Q: What does r2SCAN give for a complex of hydrogen at an interstitial site and platinum on a lattice site ($\mathrm{H_{i}}$–$\mathrm{Pt_{Si}}$) in c-Si (charge +1, Cs symmetry, local vibrational mode: the 2nd highest of 2, mainly a stretch of Si-H) (remark: the structure may be metastable in r2SCAN; may depend on the cell's size and k-points)?
A: The harmonic wavenumber is 911 cm-1, the harmonic wavenumber (D in place of the defect's H) is 663 cm-1 and the harmonic wavenumber (³⁰Si in place of ²⁸Si at a Si 1.77 Å from the defect's H) is 909 cm-1.

Q: What does r2SCAN give for a complex of phosphorus at the silicon position and boron at the silicon position (PSi–BSi) in β-Si$_3$N$_4$ (P6$_3$/m) (charge 0, C1 symmetry, local vibrational mode: the 4th highest of 6, mostly of atoms other than the defect's P and B, in a phonon gap) (remark: its lab check passed, but had no case like this)?
A: The harmonic wavenumber is 786 cm-1, the harmonic wavenumber (¹⁰B in place of ¹¹B at the defect's B) is 788 cm-1 and the harmonic wavenumber (¹⁵N in place of ¹⁴N at an N 1.61 Å from the defect's B) is 773 cm-1.